DFT results

When CsCl-type TlLa is calculated with DFT (PBEsol), the density of states within about 0.4 eV of the Fermi level is 0.918 states/eV per atom.
We ran SOGGA11 on the neutral Va_Pd defect in Pd₂PtSc₅ (Fmmm) (periodic cell with 32 atoms) and found that its density of states within about 0.4 eV of the Fermi level is 1.133 states/eV per atom.
When the (100) surface of CaTl2Br4 (C2/m) (18.3 Å film) is calculated with DFT (r2SCAN), the electron affinity is 2.65 eV.
When a neutral Zr vacancy in ZrTiO4 (I41md) (36-atom cell, from the pure elements) is calculated with hybrid DFT (HSE06) (remark: doubtful: it includes the strain energy of another functional's geometry), the formation energy is 18.41 eV.
We ran DFT (r2SCAN) on Cd2Ge2As3P (C2) and found that its formation energy is -0.15 eV/atom.
When a (010) slab of Al₂GaIn₂As₅ (Imm2) (thickness t = 8.3 Å) is calculated with DFT (PBEsol), the electron affinity is 4.11 eV.
We ran hybrid DFT (HSE06) on the neutral Va_Sn defect (next to 3 Ge and 1 Sn) in Sn₂SiGe₃ (P1) (relative to the pure elements, supercell of 24 atoms) (remark: doubtful: it includes the strain energy of another functional's geometry) and found that its formation energy is 2.30 eV.
We ran r2SCAN+rVV10 on Ga₄NiCoBa₂ (P1̄) (remark: doubtful: it includes the strain energy of another functional's geometry) and found that its energy of mixing from BaNiGa2 and BaCoGa2 in the Cmcm structure is -1.078 meV/atom.
When Ni₂La₂GeAs (P6̄m2) is calculated with PBEsol+DMFT, the largest lasting moment of a d shell in the paramagnet is 0.089 μB and the largest instantaneous moment of a d shell is 1.019 μB.
We ran DFT (r2SCAN) on a (010) slab of ZnHgCdSe₃ (Cm) (thickness t = 6.3 Å) and found that its ionization energy is 5.76 eV.
We ran hybrid DFT (HSE06) on VSnO2 (R-3m) (remark: doubtful: it includes the strain energy of another functional's geometry) and found that its formation energy is -1.92 eV/atom.
We ran DFT (LDA) on Fe₂Mn (Fmmm) and found that its density of states within about 0.2 eV of the Fermi level is 1.208 states/eV per atom, its mean Fermi velocity is 3.054 10⁵ m/s, its spin polarisation near the Fermi level is 40.08 % and its largest spin moment on one atom is 2.070 μB.